First-principles data

crystal, symmetry, system, theory, remark, result, observed
HfSi3O8, "P2/m, No. 10", -, DFT-PBEsol, -, mean atomic volume 8.9 A^3/atom, -
GaAl2B2N5, "R3m, No. 160", [0001] axis strained uniaxially by -1.2%, optB88-vdW, -, calculated lowest direct band-gap energy E_dir 3.681 eV, -
Ge8SSe7, Cm, -1.5% uniaxial strain along [010], rev-vdW-DF2, -, E_strain 0.857 meV atom⁻¹; stress along the uniaxial loading direction (positive for tension) -0.786 GPa, -
Ga4AlAsPSb3, "Cm, No. 8", [001] axis strained uniaxially by -3%, DFT-PBE, doubtful, effective mass of electrons 0.04 mₑ, -
ordered Sn0.5Ge0.5Se, -, "2D slab, under an in-plane biaxial strain of +3%", DFT (LDA), -, IP 5.13 eV, -
ZrSi2O6, "C222, No. 21", with the lattice vectors of GeSi2O6, PW91, -, hole effective mass m_h* harmonically averaged over directions 2.622 mₑ, -
Ba2ZrRuO6 (barium zirconium ruthenium oxide), "Fm-3m, No. 225", with the lattice vectors of Ba2TiRuO6, SevenNet-l3i5 (machine-learned potential), -, polycrystalline shear modulus in the Voigt-Reuss-Hill approximation 93.36 GPa; isotropic Young's modulus in the Voigt–Reuss–Hill (VRH) scheme 244.5 GPa; elastic stiffness constant C11 395.2 GPa; elastic stiffness constant C12 123.7 GPa; elastic stiffness constant C44 72.36 GPa; Poisson's ratio ν_H in the Hill approximation 0.310, -
Mg6CdZnO8 (magnesium cadmium zinc oxide), "P2/m, No. 10", -, DFT-r2SCAN, -, mean atomic volume 9.8 A^3/atom, -
ScGa2Al3N6, P3m1, -, DFT-PBE, -, effective mass of electrons 0.26 mₑ, -
Ta2I, C2/m, -, DFT-PBEsol, -, polycrystalline transverse sound velocity 2.108 km/s; Debye temperature (elastic) 255.7 K, -
Ga2Al2P3As, "Amm2, No. 38", +5.4% [001]/[010] shear strain, GW (G0W0@PBE), -, calculated lowest direct band-gap energy E_dir 1.895 eV, -
TaVN2 (tantalum vanadium nitride), "P-6, No. 174", [0001] axis strained uniaxially by +0.75%, SevenNet-0 (machine-learned potential), -, E_strain 0.597 meV atom⁻¹; stress along the uniaxial loading direction (positive for tension) 2.381 GPa, -
MgSnO3 (magnesium metastannate), "R3c, No. 161", "uniaxially strained by -3% along [0001], zero transverse strain", DFT-PBE, doubtful; without LO-TO splitting, highest Γ-point phonon frequency 638 cm-1, -
simple cubic silicon, -, -, DFT-PBEsol, -, B_0 110 GPa, "Si (cubic diamond, Fd-3m): bulk modulus 98 GPa (298 K)"
VTaSi4 (vanadium tantalum silicide), "Amm2, No. 38", -, DFT-PBEsol, -, formation energy -0.37 eV atom⁻¹, -
Li3SbNi2O6, C2/c, -, PBEsol+U, -, net magnetic moment μ 0.33 Bohr magnetons per atom, -
ZnSiO3 (zinc metasilicate), "Imm2, No. 44", (100)-plane biaxial strain: +2.4%, DFT-PBEsol, -, a-axis lattice constant 2.722 angstrom; lattice parameter b 11.12 angstrom; lattice constant c 6.009 angstrom; mass per unit volume 5.164 g/cm3; avg. NN distance r_NN 1.854 angstrom; minimum first-shell coordination distance d_min of O 1.791 angstrom, "unstrained ZnSiO3 (ilmenite, R-3): density 5.253 g/cm³ (X-ray density, powder X-ray diffraction)"
W2MoS4Se2, -, "sheet, +3% biaxial strain in its plane", Stillinger-Weber (force field), -, E_strain 22.29 meV atom⁻¹; avg. in-plane σ_2D (tension > 0) 3.782 N/m, -
LaMnFeGe2 (lanthanum manganese iron germanide), "I-4m2, No. 119", "uniaxially strained by +4.5% along [110], zero transverse strain", DFT-PBE, -, net magnetic moment μ 0.74 Bohr magnetons per atom, -
ordered Ge0.5Si5.5C, "R3m, No. 160", -, DFT-PBEsol, -, density of electronic states g(E) within roughly 0.4 eV on either side of the Fermi level 0.119 states/eV per atom, -
SnZr2SiO8, "Cmm2, No. 35", -, DFT-PBEsol, -, hole effective mass m_h* harmonically averaged over directions 2.056 mₑ, -
Mo4AlSe8 (molybdenum aluminum selenide), "F-43m, No. 216", initial space group Imm2, DFT-PBE, doubtful: the cell's symmetry or starting geometry may have kept it from a lower structure, density of electronic states g(E) within roughly 0.4 eV on either side of the Fermi level 0.376 states/eV per atom; spin polarisation in the vicinity of the Fermi level -26.39 %; highest spin moment of any atom 0.206 μB; relative energy vs. the F-43m polymorph 0.00 meV atom⁻¹, -
CuInI4 (copper indium iodide), "P-3m1, No. 164", (0001)-plane biaxial strain: +1.2%, PBE+D3(BJ), -, mean atomic volume 32.0 A^3/atom, -
Ti2CS2, "I4/mmm, No. 139", (001)-plane biaxial strain: +1%, optB88-vdW, -, mean atomic volume 17.8 A^3/atom, -
YNbO4 (yttrium niobate), "P-4m2, No. 115", -, MACE-MPA-0 (machine-learned potential), without LO-TO splitting, highest Γ-point phonon frequency 630 cm-1, "YNbO4 (M fergusonite (monoclinic), C2/c): highest zone-centre phonon 815 cm⁻¹ (powder, Raman-active modes only, Raman spectroscopy)"
YBiSbO4Br, I4/mmm, -, PET-OMat-S (machine-learned potential), -, wavenumber of the lowest-lying optical phonon at the Brillouin zone centre (negative if imaginary) 58.22 cm-1, -
GeHf2O6, "C222, No. 21", under 2 GPa pressure, DFT-PBE, -, calculated band-gap energy 4.52 eV, -
NbCr2Si6 (niobium chromium silicide), "C222, No. 21", (001)-plane biaxial strain: +2%, TPSS, -, calculated band-gap energy 0.00 eV, -
CdSnO3 (cadmium metastannate), "C2/m, No. 12", -, DFT-r2SCAN, -, a-axis lattice constant 12.10 angstrom; lattice parameter b 3.256 angstrom; lattice constant c 7.270 angstrom; mass per unit volume 6.767 g/cm3; avg. NN distance r_NN 2.055 angstrom; lattice angle β of the conventional cell 107.0 deg, "CdSnO3 (perovskite type, Pnma): density 7.615 g/cm³ (X-ray cell volume)"
AuHgPb8 intermetallic, "C222, No. 21", (010)-plane biaxial strain: -1.5%, DFT-PBE, doubtful, D(E_F) 0.387 states/eV per atom; E_strain 1.793 meV atom⁻¹, -
Li2CuSn intermetallic, "F-43m, No. 216", -, DFT (LDA), -, density of electronic states g(E) within roughly 0.2 eV on either side of the Fermi level 0.256 states/eV per atom; ⟨v_F⟩ 10.01 10⁵ m/s, -
Mg2Pb3S4Se, "Imm2, No. 44", -, BLYP+D3(BJ), -, mean atomic volume 23.8 A^3/atom, -